DFT results

Ga₂SeTe (No. 164), P-3m1 order with 17% unlike pairs
functional: HSE06+D3
E − E(P63mc ordering): -0.142 meV per atom

CaINSr (No. 164), P3m1 order with 50% unlike pairs
functional: DFT (PBEsol)
E − E(P63mc ordering): 0.388 meV per atom

Ga₂STe (No. 156), P3m1 order with 33% unlike pairs
functional: DFT-LDA
remark: doubtful: it includes the strain energy of another functional's geometry
E − E(P63mc ordering): 0.184 meV per atom

As₃Ga₄Sb (No. 6)
functional: r2SCAN meta-GGA
E − E(P63mc ordering): 6.244 meV per atom

HfTiAsSb (P3m1), P3m1 order with 12% unlike pairs
functional: r2SCAN+rVV10
remark: doubtful: it includes the strain energy of another functional's geometry
E − E(P63mc ordering): -60.27 meV per atom

gallium aluminum antimonide (GaAl₂Sb₃) (No. 156), P3m1 order with 17% unlike pairs
functional: r2SCAN meta-GGA
E − E(P63mc ordering): -0.896 meV per atom